Q: What does HISS give for cubic Fe₅Hf (F-43m) (under 5 GPa pressure) (remark: without LO-TO splitting)?
A: The highest optical phonon frequency at Γ is 410 1/cm.

Task: estimate the DFT-LDA result for tetragonal NiTa (P4/nmm) (+0.75% biaxial strain parallel to (001)).
Answer: density of states N(E) averaged over approximately E_F ± 0.2 eV 0.572 states/eV per atom, ⟨v_F⟩ 4.329 10⁵ m/s, strain energy 1.578 meV atom⁻¹ and average of the two in-plane principal stresses (tension taken as positive) 2.450 GPa